{"formula": "fluorite-type lead dioxide", "xc": "WC", "density of states N(E) averaged over approximately E_F ± 0.2 eV [states/eV per atom]": 0.302, "mean Fermi velocity ⟨v_F⟩ [10⁵ m/s]": 2.068}
{"formula": "monoclinic ordered Sb3Te0.5Se1.5", "sg": "Pm", "xc": "DFT (PBEsol)", "density of states N(E) averaged over approximately E_F ± 0.2 eV [states/eV per atom]": 0.445}
{"formula": "rocksalt zinc telluride", "xc": "BEEF-vdW", "density of states N(E) averaged over approximately E_F ± 0.2 eV [states/eV per atom]": 0.572, "mean Fermi velocity ⟨v_F⟩ [10⁵ m/s]": 5.805, "polycrystalline shear modulus in the Voigt-Reuss-Hill approximation [GPa]": 17.79, "aggregate Young's modulus Y (VRH) [GPa]": 47.35, "elastic constant C11 [GPa]": 75.93, "elastic constant C12 [GPa]": 31.93, "experiment": "ZnTe (F-43m): shear modulus = 23.5 GPa, Young's modulus = 61.1 GPa"}
{"formula": "monoclinic PdPt5", "sg": "C2/m", "case": "-2.25% uniaxial strain along [010], other dimensions held", "xc": "DFT (PBEsol)", "density of states N(E) averaged over approximately E_F ± 0.2 eV [states/eV per atom]": 1.695, "total energy per atom referenced to zero strain [meV atom⁻¹]": 9.963, "uniaxial stress (+ tensile, − compressive) [GPa]": -10.29}
{"formula": "monoclinic Rb2N2F", "sg": "C2/m", "case": "on the lattice of K2N2F", "xc": "AM05", "density of states N(E) averaged over approximately E_F ± 0.2 eV [states/eV per atom]": 0.423}
{"formula": "cubic PtRh3Al4", "sg": "Im-3m", "xc": "PBEsol+SOC", "density of states N(E) averaged over approximately E_F ± 0.2 eV [states/eV per atom]": 0.541}
{"formula": "TiWNbC3", "sg": "P3m1", "xc": "HSE12s", "density of states N(E) averaged over approximately E_F ± 0.2 eV [states/eV per atom]": 0.276}
{"formula": "NbPd2Al", "sg": "P63/mmc", "case": "on the lattice of HfPd2Al", "xc": "AM05", "density of states N(E) averaged over approximately E_F ± 0.2 eV [states/eV per atom]": 0.789}
{"formula": "trigonal VSnS2Se2", "sg": "P-3m1", "xc": "r2SCAN-L", "density of states N(E) averaged over approximately E_F ± 0.2 eV [states/eV per atom]": 0.291, "spin polarization around the Fermi energy [%]": 84.48, "maximum atom-resolved spin moment [μB]": 1.293}
{"formula": "tetragonal Ti3Mo2Al", "sg": "P4/mmm", "xc": "hybrid DFT (HSE06)", "density of states N(E) averaged over approximately E_F ± 0.2 eV [states/eV per atom]": 0.677}
{"formula": "trigonal HgTe (mercury telluride)", "sg": "P-3m1", "xc": "rev-vdW-DF2", "density of states N(E) averaged over approximately E_F ± 0.2 eV [states/eV per atom]": 0.116}
{"formula": "Ni5Si", "sg": "C2/m", "case": "on the lattice of Cu5Si", "xc": "DFT (r2SCAN)", "density of states N(E) averaged over approximately E_F ± 0.2 eV [states/eV per atom]": 0.925, "spin polarization around the Fermi energy [%]": -54.08, "maximum atom-resolved spin moment [μB]": 0.514}
{"formula": "A15 Nb3Au", "case": "-3.6% biaxial strain in the (001) plane, other dimensions held", "xc": "AM05", "density of states N(E) averaged over approximately E_F ± 0.2 eV [states/eV per atom]": 1.331}
{"formula": "MnZr3O", "sg": "Cmcm", "xc": "DFT (r2SCAN)", "density of states N(E) averaged over approximately E_F ± 0.2 eV [states/eV per atom]": 0.544, "polycrystalline shear modulus in the Voigt-Reuss-Hill approximation [GPa]": 90.18, "aggregate Young's modulus Y (VRH) [GPa]": 228.4, "Poisson's ratio from the Hill-averaged bulk and shear moduli": 0.267, "polycrystalline longitudinal sound velocity [km/s]": 6.322, "shear sound speed (polycrystalline) [km/s]": 3.567}
{"formula": "tetragonal YCoGa5", "sg": "P4/mmm", "case": "+0.75% biaxial strain in the (001) plane", "xc": "DFT (PBEsol)", "density of states N(E) averaged over approximately E_F ± 0.2 eV [states/eV per atom]": 0.275, "total energy per atom referenced to zero strain [meV atom⁻¹]": 0.978, "⟨σ_∥⟩ (tension positive) [GPa]": 1.463}
{"formula": "trigonal TiPt2S2Se4", "sg": "P3m1", "case": "at 0.5 GPa", "xc": "rVV10", "density of states N(E) averaged over approximately E_F ± 0.2 eV [states/eV per atom]": 0.322}
{"formula": "hexagonal Sc2Al", "sg": "P63/mmc", "case": "+1% biaxial strain in the (10-10) plane", "xc": "rSCAN", "density of states N(E) averaged over approximately E_F ± 0.2 eV [states/eV per atom]": 1.227}
{"formula": "orthorhombic FeCo7", "sg": "Pmmm", "xc": "LAK", "density of states N(E) averaged over approximately E_F ± 0.2 eV [states/eV per atom]": 0.547, "spin polarization around the Fermi energy [%]": -58.97, "maximum atom-resolved spin moment [μB]": 2.940}
{"formula": "Ba3GaO", "sg": "Pm-3m", "xc": "DFT (r2SCAN)", "density of states N(E) averaged over approximately E_F ± 0.2 eV [states/eV per atom]": 0.936}
{"formula": "WZnAl2", "sg": "I-4m2", "xc": "DFT-LDA", "density of states N(E) averaged over approximately E_F ± 0.2 eV [states/eV per atom]": 0.135}
{"formula": "tetragonal TiMoCo3Pt3", "sg": "P-4m2", "case": "on the lattice of TiMoCo3Al3", "xc": "DFT (PBEsol)", "density of states N(E) averaged over approximately E_F ± 0.2 eV [states/eV per atom]": 0.955, "spin polarization around the Fermi energy [%]": -42.01, "maximum atom-resolved spin moment [μB]": 1.119}
{"formula": "tetragonal HfW2N", "sg": "P4/nmm", "case": "on the lattice of HfTa2N", "xc": "hybrid DFT (HSE06)", "density of states N(E) averaged over approximately E_F ± 0.2 eV [states/eV per atom]": 0.421}
{"formula": "tetragonal CaCoGe", "sg": "P4/nmm", "xc": "WC", "density of states N(E) averaged over approximately E_F ± 0.2 eV [states/eV per atom]": 0.801}
{"formula": "L10 VPt", "xc": "optPBE-vdW", "density of states N(E) averaged over approximately E_F ± 0.2 eV [states/eV per atom]": 0.766, "mean Fermi velocity ⟨v_F⟩ [10⁵ m/s]": 4.230}